When an extra Sr atom in amorphous SiBCN with 8% H (charge 0, mean over cells' lowest sites) is calculated with DD-PBE0 on r²SCAN geometries (remark: not checked against measurements; the glass is a bond-switching model; the guest binds to a flaw of the glass in some cells; the glass settled further in some cells), the solution energy (against a free Sr atom) is -4.48 eV.

When a random distribution of Ta on the Al sublattice of NiAl (nickel monoaluminide) [Pm-3m, No. 221] (11.8 per 100 lattice sites, i.e. 24% of the Al sublattice, ferromagnetic initialization) is calculated with DFT-PBEsol, the shortest distance from Ta to the nearest Ta is 2.62 Å, the shortest distance from Ta to the nearest Al is 2.79 Å, the shortest distance from Ta to the nearest Ni is 2.41 Å, the shortest distance from Al to the nearest Al is 2.72 Å, the shortest distance from Al to the nearest Ni is 2.28 Å and the shortest distance from Ni to the nearest Ni is 2.49 Å.

When silicon-site arsenic complexed with silicon-site vanadium in 4H-silicon carbide (4H polytype, charge +1, spin 1/2, on the hexagonal site of Si and the quasi-cubic site of Si, about Cs symmetry, nucleus: C with 3 Si at 1.87 Å and 1 V at 1.97 Å, 1.97 Å from the atom with the most spin) is calculated with DD-PBE0 on HSE06 geometries, the isotropic ¹³C hyperfine coupling a is -15.4 MHz, the axial ¹³C hyperfine coupling b (A∥ = a + 2b) is 1.57 MHz and the net spin on the atom (in its Voronoi cell) is -0.003 electrons.

We ran DFT-r2SCAN on the 24 Ga atoms in amorphous InGaZnO4 generated with a cooling rate of 3 K/ps (defect-free quenched configuration #6) (remark: such values missed their lab check; a learned potential made the glass) and found that its mean size of the quadrupole coupling C_Q of ⁷¹Ga (over all) is 15.8 MHz, its mean size of the quadrupole coupling C_Q of ⁷¹Ga (over the 18 bonded to 4 O) is 16.4 MHz and its mean size of the quadrupole coupling C_Q of ⁷¹Ga (over the 5 bonded to 5 O) is 14.1 MHz.